{"formula": "amorphous Al₂O₃ with a surface fluorine density of 7.2 nm⁻²", "case": "surface F atom (bonded to 2 Al; 2.4 Å below the adsorbate-free surface's top heavy atom) beside intact adsorbed BCl3, coverage 0.90 per nm²", "xc": "r²SCAN ΔSCF on r²SCAN+rVV10 geometries", "remark": "its lab check passed, but had no case like this; one small patch, and a learned potential made the glass; the surface is metastable, as it has a lower form; partly dissociated, with a bond stretched by over 18%; at best metastable, as a reacted form is lower; a bond of the surface opens", "E_B(F 1s) (adsorbate-free surface E_vac = 0, calibrated to one experimental line) [eV]": 693.08}
{"formula": "HfO₂(1̄11) (monoclinic, hydroxylated, 2.3 terminal OH nm⁻² + 2.3 bridging OH nm⁻²)", "case": "F atom (in F4HMoO; bonded to Mo, and to Hf of the surface; one of 2 alike) of the adsorbed product of the step O-MoF5* + H2O → O-MoF4(OH)* + HF (earlier: MoF6 binds at O-H and loses F as HF), coverage 0.76 per nm²", "xc": "HSE06 ΔSCF on r²SCAN+rVV10 geometries", "remark": "its lab check passed, but had no case like this; the product may have lower forms", "E_B(F 1s) (adsorbate-free surface E_vac = 0, calibrated to one experimental line) [eV]": 690.14}